When CeRhAs (space group Pnma, #62) is calculated with rev-vdW-DF2, the magnetic moment is 0.0 μB/atom.